Computed values

Calculations on the gas-phase reaction GaCl3(thf) → GaCl3 + THF (thf: tetrahydrofuran) with PBE0-D3(BJ) yield a Ga-O distance to the leaving ligand in the reactant of 2.003 Å, a total Wiberg-Mayer bond order to the leaving ligand of 0.37, a relaxed force constant of the bond that breaks of 116 N/m, a Bader charge on the leaving ligand in the reactant of 0.10 e and an electronic dissociation energy to unrelaxed fragments of 148 kJ/mol.
Calculations on the gas-phase reaction GaH3(OMe2) → GaH3 + Me2O with PBE0-D3(BJ) yield a Ga-O distance to the leaving ligand in the reactant of 2.146 Å, a total Wiberg-Mayer bond order to the leaving ligand of 0.32, a relaxed force constant of the bond that breaks of 65 N/m, a Bader charge on the leaving ligand in the reactant of 0.05 e and an electronic dissociation energy to unrelaxed fragments of 80 kJ/mol.